First-principles data

compound & symmetry & case & functional & remark & γ$_{surf}$ [J/m²] \\
\hline
(110) MgVO$_{3}$ surface & Cmcm, #63 & slab thickness = 18.6 Å & DFT-LDA & doubtful: it includes the strain energy of another functional's geometry & 1.47 \\
(100) GaMoO$_{4}$F surface & P4/nmm, #129 & slab thickness = 13.6 Å & r²SCAN+rVV10 & doubtful: it includes the strain energy of another functional's geometry & 0.63 \\
(101) Hf$_{4}$SnGe surface & P4/mcc, #124 & slab thickness = 8.4 Å & HSE06 hybrid DFT & doubtful: it includes the strain energy of another functional's geometry & 1.85 \\
(100) HfRuPdGa surface & I-4m2, #119 & slab thickness = 4.2 Å & HSEsol & doubtful: it includes the strain energy of another functional's geometry & 2.04 \\
(110) zincblende BePo surface & - & slab thickness = 6.2 Å & r2SCAN meta-GGA & - & 0.37 \\
(100) Rb$_{2}$N$_{3}$I surface & P4/mbm, #127 & slab thickness = 12.4 Å & DFT (PBEsol) & - & 0.16 \\
(001) rutile-type PdF$_{2}$ surface & P4$_{2}$/mnm, #136 & slab thickness = 8.7 Å & SevenNet-l3i5 (machine-learned potential) & - & 0.49 \\
(100) Ir$_{5}$Rh$_{4}$ surface & I4/mmm, #139 & slab thickness = 8.1 Å & optB88-vdW & doubtful: it includes the strain energy of another functional's geometry & 2.85 \\
(0001) Ta$_{5}$W$_{2}$ surface & R-3m, #166 & slab thickness = 13.0 Å & PET-OMAD-S (machine-learned potential) & - & 3.21 \\
(010) Ta$_{3}$Nb$_{2}$VC$_{6}$ surface & C2/m, #12 & slab thickness = 4.7 Å & r2SCAN meta-GGA & - & 3.56 \\
(100) AgSbS$_{2}$ surface & P4mm, #99 & slab thickness = 11.0 Å & WC & doubtful: it includes the strain energy of another functional's geometry & 0.20 \\
Sr3Ga2O6 & I4/mmm & (101) surface, 3.8 Å film & vdW-DF2 & doubtful: it includes the strain energy of another functional's geometry & 0.82 \\